DFT results

| Formula | System | Functional | Remark | Result |
|---|---|---|---|---|
| Al(NMe2)3 adsorbed on Si(100)-(2×1), with one Cl on each dimer atom | molecularly adsorbed at 0.85 per nm² | rev-vdW-DF2//r²SCAN+rVV10 | not checked against measurements; the gap nearly closes, so it's sensitive to the cell and method; counts from the monomer, though the vapour can be largely dimers; at best metastable, as a reacted form is lower in r2SCAN+rVV10 | adsorption energy (negative if bound) -0.54 eV |
| SF$_6$ adsorbed on W(110)-(2×1)-O with 0.5 ML O in threefold hollows | molecularly adsorbed at 0.88 per nm² | r²SCAN+rVV10 | not checked against measurements; at best metastable, as a reacted form is lower in r2SCAN+rVV10 | adsorption energy (negative if bound) -0.32 eV |
| HI on Al/Ir-terminated IrAl(110) | - | rev-vdW-DF2 | this method missed its lab check | adsorption energy E$_{ads}$ (negative = bound) -0.62 eV |
| C$_2$H$_6$ adsorbate on non-crystalline SiO$_2$ with an areal density of 4.1 Si-CH$_3$ groups per nm² | molecularly adsorbed at 0.69 per nm² | rev-vdW-DF2//r²SCAN+rVV10 | not checked against measurements; one small patch, and a learned potential made the glass | adsorption energy (negative if bound) -0.31 eV |
| CH$_3$CH(CH$_3$)NCH$_2$ on a NiSi(010) surface terminated by both Ni and Si atoms (indexed with b < a < c) | - | RPBE//rev-vdW-DF2 | the same calculation in rev-vdW-DF2 missed its lab check | adsorption energy E$_{ads}$ (negative = bound) -1.35 eV; energy of formation from CH$_4$(g), NH$_3$(g) and H$_2$(g) 3.40 eV |
| SiH(NMe2)3 adsorbed on hydroxylated monoclinic HfO2(-111), with 2.3 terminal OH, 2.3 bridging OH and 2.3 H2O per nm² | molecularly adsorbed at 0.76 per nm² | rev-vdW-DF2//r²SCAN+rVV10 | not checked against measurements | adsorption energy (negative if bound) -0.79 eV |
| Hf(NMe2)4 adsorbed on fluorinated bixbyite In2O3(111), with 3.4 bridging F per nm² | molecularly adsorbed at 0.56 per nm² | RPBE-D3//r²SCAN+rVV10 | not checked against measurements; a bond of the surface opens | adsorption energy (negative if bound) -1.99 eV |
| CH$_2$NCCH/Ru(10$\bar{1}$1) adsorption system | - | rev-vdW-DF2 | this method missed its lab check | adsorption energy E$_{ads}$ (negative = bound) -4.61 eV; energy of formation from CH$_4$(g), NH$_3$(g) and H$_2$(g) 2.64 eV |